DFT results

Ga4AlPAs4 [Imm2, orthorhombic]
functional: r²SCAN+D4
hole mass (harmonic mean over directions): 0.186 m_e

CaZn3F8 [Pm-3m]
functional: rSCAN
hole mass (harmonic mean over directions): 2.139 m_e

zinc-blende aluminum monophosphide
functional: DFT (r2SCAN)
hole mass (harmonic mean over directions): 0.363 m_e
highest zone-centre vibration of the computed cell: 440.6 cm⁻¹

Ge2As2O [Cmc2_1, orthorhombic]
functional: mBJ
hole mass (harmonic mean over directions): 0.509 m_e

Al3InSb2As2 [Cmm2, orthorhombic]
functional: DFT (PBEsol)
hole mass (harmonic mean over directions): 0.128 m_e

PbGeO2 [Pc, monoclinic]
functional: DFT-LDA
hole mass (harmonic mean over directions): 1.729 m_e

Zn5CdS2Se4 [R3, rhombohedral]
functional: DFT (PBE)
hole mass (harmonic mean over directions): 0.297 m_e

orthorhombic silicon diphosphide [Pbam, orthorhombic]
functional: PBE+D3(BJ)
hole mass (harmonic mean over directions): 0.380 m_e

BiSbSeTe2 [R3m], sheet, 1 layer
functional: PBE+D3(BJ)
hole mass (harmonic mean over directions): 0.286 m_e

Al4BSb5 [Imm2, orthorhombic]
functional: DFT (PBEsol)
hole mass (harmonic mean over directions): 0.143 m_e
shear modulus (Hill average): 33.01 GPa
Young's modulus (Hill average): 83.53 GPa
Poisson's ratio (Hill average): 0.266
Vickers hardness (empirical estimate): 4.984 GPa

LaY2NbO7 [Cmcm]
functional: DFT (PBE)
hole mass (harmonic mean over directions): 1.939 m_e

Sr2HfZrS2O4 [I4/m, tetragonal]
functional: DFT (PBE)
remark: doubtful
hole mass (harmonic mean over directions): 3.285 m_e